We ran RPBE on the (31-1) face of Pd5S2 (space group C2/c) and found that its WF is 4.82 eV.
We ran r2SCAN on the (21-31) surface of GdMgAu (space group P-62m) and found that its specific surface energy is 1.10 J/m^2.
We ran r2SCAN+rVV10 on YInSe3 (space group Pnma) and found that its bulk modulus K is 68 GPa.
We ran HSE06 on CaNb2O6 (space group Pbcn) and found that its magnetic moment per atom is 0.00 Bohr magnetons per atom.
When Y3Cu2Ga (space group P-3m1) is calculated with r2SCAN+rVV10, the average volume per atom is 21.3 Å³ per atom.
When In5P3S3 (space group Pmm2) is calculated with r2SCAN, the high-frequency dielectric constant ε∞ (r2SCAN) is 7.22.
When KNbS2 (space group P6_3/mmc) is calculated with HSE06, the calculated minimum vertical gap between the valence and conduction bands is 1.60 eV and the calculated energy gap including spin-orbit interaction is 1.29 eV.
When Y2TlPb3 (space group Cmmm) is calculated with r2SCAN, the shear modulus of elasticity is 22 GPa and the Young's modulus (Y) is 59 GPa.
When MgIn2Te2S2 (space group R-3m) is calculated with HSE06+D3, the average volume per atom is 27.6 Å³ per atom.
We ran HSE06 on KSbTeO6 (space group Imma) and found that its average volume per atom is 14.5 Å³ per atom.
We ran r2SCAN on YMgGa (space group P-62m) and found that its calculated Eg is 0.00 eV.
When SrThN2 (space group R-3m) is calculated with r2SCAN, the calculated Eg is 1.23 eV.
We ran band alignment in G0W0 (on r2SCAN's bands) on the (001) surface of scheelite-type SrMoO4 (space group I41/a) and found that its G0W0 ionization potential is 8.65 eV and its E_vac − E_CBM (G0W0, most stable face) is 2.47 eV.
We ran r2SCAN on the (001) face of CaTi2N3 (space group Immm) and found that its WF is 2.02 eV.
When CsMo2TcS3 (space group P2_1/m) is calculated with r2SCAN, the shear modulus of elasticity is 16 GPa and the Young's modulus (Y) is 42 GPa.
We ran r2SCANh on Zn8Ta7O24(AsO4) (space group Cm) and found that its formation energy from the elements is -2.38 eV atom⁻¹.
When the (100) face of Pd8As2Te (space group C2/m) is calculated with RPA, on RPBE's structures, the hydrogen adsorption energy in the random phase approximation is -0.64 eV.
We ran HSE06 on GaTi4N3 (space group P6_3/mmc) and found that its calculated Eg is 0.00 eV.
When K3BP2 (space group C2/c) is calculated with r2SCAN, the shear modulus of elasticity is 9 GPa and the Young's modulus (Y) is 23 GPa.
When the (110) face of BeSnP2 (space group I-42d) is calculated with r2SCAN+rVV10, the specific surface energy is 1.15 J/m^2.
We ran r2SCAN+rVV10 on CaIn2I8 (space group C2/m) and found that its magnetic moment per atom is 0.00 Bohr magnetons per atom.
We ran r2SCAN+rVV10 on Hf2Zr3N4 (space group C2/m) and found that its calculated Eg is 0.00 eV.
We ran r2SCAN on Ga7AlP8 (space group F-43m) and found that its shear modulus of elasticity is 57 GPa and its Young's modulus (Y) is 140 GPa.
When SnSi7 (space group P-43m) is calculated with r2SCAN+rVV10, the average volume per atom is 21.6 Å³ per atom.